[DFT-PBE] FeBr3 (R-3): density = 3.78 g/cm³, energy above competing phases = 34 meV/atom, cohesive energy = 2.71 eV/atom; vs lab value: density 4.5 g/cm³ (hexagonal), cohesive energy 2.64 eV per atom (heats of formation)
[r2SCAN+U] Sm2FeSbO7 (Imma) (remark: 4f levels left out): calculated band gap = 2.45 eV